[r2SCAN+rVV10] clean Si(001)-2×1 terminated by a monolayer of Sb, neutral Bi atom on Si's site, 2.36 nm² cell: mean Bi–host bond distance at a third-layer site between the dimer rows = 2.68 Å, ⟨d(Bi–host)⟩, layer 4, between dimer rows = 2.67 Å, mean Bi-host bond distance (Bi in the 6th atomic layer) = 2.64 Å, average length of the Bi–host bonds in the ninth atomic layer = 2.63 Å
[r2SCAN+rVV10] hydrogen-terminated Ge(001)-2×1 surface, neutral Bi atom on Ge's site, 1.28 nm² cell: mean Bi–host bond distance at a third-layer site between the dimer rows = 2.73 Å, ⟨d(Bi–host)⟩, layer 3, under a dimer row = 2.69 Å, ⟨d(Bi–host)⟩, layer 4, between dimer rows = 2.72 Å, mean Bi–host bond length at a layer-4 site under a dimer row = 2.67 Å, mean Bi-host bond distance (Bi in the 6th atomic layer) = 2.70 Å, average length of the Bi–host bonds in the ninth atomic layer = 2.69 Å